DFT results

crystal  symmetry  method  elastic constant C44 [GPa]  Poisson's ratio (Hill average)  longitudinal speed of sound in a polycrystal [km/s]  transverse speed of sound in a polycrystal [km/s]  elastic Debye temperature [K]
Mo3Fe3Sn2  R-3m  MACE-MPA-0 (machine-learned potential)  27.30  0.427  4.769  1.697  233.3